Simulation summary

Compound; System; Functional; Remark; net spin within the atom's Voronoi cell [electrons]; Atomic d spin population ρ_d (PAW sphere) [electrons]
ferroelectric orthorhombic hafnia; pair made of a Sr atom occupying a Hf lattice site and a Ta atom occupying a Hf lattice site, charge -2, spin 1/2, about C1 symmetry, nucleus: Hf with 7 O at 2.03 to 2.25 Å, 3.37 Å from the atom with the most spin; HSE; the electron may be partly the host's own; 0.007; 0.006